| compound | symmetry | system | method | calculated band gap E<sub>g</sub> [eV] | experiment |
|---|---|---|---|---|---|
| bismuth orthoniobate (BiNbO<sub>4</sub>) | #65 | - | rSCAN | 1.6 | BiNbO4 (phase not stated): band gap = 2.6 eV |
| NiPtCo<sub>6</sub>Fe<sub>6</sub> | #99 | at a pressure of 4 GPa | DFT-PBE | 0.0 | - |